Computed values

crystal & space group & system & functional & remark & result \\
\hline
Al2 As4 B1 Sc1 & P3m1 & - & PBEsol & - & CBM effective mass 0.15 mₑ \\
Hf1 O2 & P4$_{2}$/nmc & -3.6% biaxial strain in (100), no Poisson relaxation & PET-MAD-S 1.6 (machine-learned potential) & - & strain energy 41.64 meV/atom; mean in-plane stress σ$_{∥}$ (positive = tensile) -18.41 GPa \\
InAl3N4 & Pm & - & PBE & - & ρ$_{calc}$ 4.402 g/cc; avg. NN distance r$_{NN}$ 1.927 Å; lattice constant a 5.234 Å; b 3.222 Å; length of lattice vector c 5.632 Å; cell angle beta (conventional cell) 90.30 deg \\
ordered Ge$_{0.25}$Si$_{0.75}$O$_{2}$ & C2 & cell parameters taken from SnSi$_{3}$O$_{8}$ & PBEsol & doubtful & CBM effective mass 0.63 mₑ \\
C2 Cr1 Ti3 & P6$_{3}$/mmc & - & PBE & - & D(E) averaged from about 0.4 eV below to about 0.4 eV above E$_{F}$ 0.554 states/eV per atom; DOS spin polarization near E$_{F}$ 5.44 %; largest local magnetic moment (spin contribution) 2.079 μB \\
Mg1 Mn1 O4 Sn1 & Imma & - & PBE+U & - & lattice constant a 6.201 Å; b 6.368 Å; length of lattice vector c 8.842 Å \\
Ge1 Sb2 Te4 & R$\bar{3}$m & +2.4% biaxial strain parallel to (0001) & PBE & - & D(E) averaged from about 0.2 eV below to about 0.2 eV above E$_{F}$ 0.426 states/eV per atom \\
Be1 Mg1 S4 Zn2 & R3m & under uniaxial strain of -2.4% in the [1$\bar{1}$00] direction & PBEsol & - & CBM effective mass 0.22 mₑ \\
Ag1 Ca1 O2 & Cmme & uniaxial strain ∥ [001]: +2.4%, transverse dimensions constant & PBEsol & - & avg. NN distance r$_{NN}$ 2.193 Å; d$_{min}$(Ag–first shell) 2.096 Å; maximum first-shell bond length around silver 2.261 Å \\
Ag2 S4 Sn1 Zn1 & Pmn2$_{1}$ & - & r2SCAN+D3(BJ)-ATM & - & hole effective mass (harmonic mean over directions) 0.436 mₑ; relative energy vs. the I$\bar{4}$ polymorph 11.09 meV/atom \\
Ga1 N2 Y1 & R$\bar{3}$m & - & PET-MAD-S 1.6 (machine-learned potential) & - & lowest zone-center optical phonon frequency (negative if imaginary) 95.54 cm^-1 \\
Ga3 N1 Sb2 & Imm2 & - & MACE-MPA-0 (machine-learned potential) & without LO-TO splitting & ω$_{max}$(Γ) 426 cm^-1 \\
Ca1 Hf2 O7 Sr2 & I4mm & - & SevenNet-0 (machine-learned potential) & without LO-TO splitting & ω$_{max}$(Γ) 739 cm^-1 \\
O4 Sc1 Ta1 & P$\bar{4}$m2 & - & PBE & - & lowest zone-center optical phonon frequency (negative if imaginary) -131.3 cm^-1 \\
TlInI2 & P4/mmm & - & LDA & - & formation energy per atom -0.85 eV per atom \\
Bi2 O2 Se1 & I4/mmm & under uniaxial strain of +0.75% in the [001] direction & PBE & - & ⟨ε$_{⊥}$⟩ -0.134 % \\
Al1 C1 O1 W1 & P3m1 & - & PBEsol & - & resistivity–mean free path product in the basal plane 12.34 10⁻¹⁶ Ω m²; ρ$_{0}$ × λ (∥ c) 22.65 10⁻¹⁶ Ω m² \\
Al2 O5 Ti1 & Cmc2$_{1}$ & uniaxial strain ∥ [010]: +3%, transverse dimensions constant & PET-MAD-S 1.6 (machine-learned potential) & - & strain energy 9.683 meV/atom; longitudinal stress in uniaxial tension (+) or compression (−) 9.787 GPa \\
Ge1 Mg1 N2 & R3m & - & WC & - & formation energy per atom -0.57 eV per atom \\
Al1 Ba1 Ge1 H1 & P3m1 & - & GW (G0W0 from PBE) & - & computed E$_{g}$ 1.00 eV \\
Cr1 Te4 W1 & P$\bar{6}$m2 & +1.2% biaxial strain parallel to (0001) & rev-vdW-DF2 & - & D(E) averaged from about 0.2 eV below to about 0.2 eV above E$_{F}$ 0.393 states/eV per atom; DOS spin polarization near E$_{F}$ 74.49 %; largest local magnetic moment (spin contribution) 2.358 μB; strain energy 2.375 meV/atom; mean in-plane stress σ$_{∥}$ (positive = tensile) 1.186 GPa \\
ordered Sr$_{0.5}$Ca$_{0.5}$O & R$\bar{3}$m & - & PW91 & without LO-TO splitting & ω$_{max}$(Γ) 438 cm^-1 \\
2H-CuAlO2 & P63/mmc & - & LDA & doubtful: it includes the strain energy of another functional's geometry & formation energy per atom -2.34 eV per atom \\
C2 Na2 Pt1 & P$\bar{3}$m1 & - & MACE-MPA-0 (machine-learned potential) & - & mean atomic volume 18.9 Å³/atom \\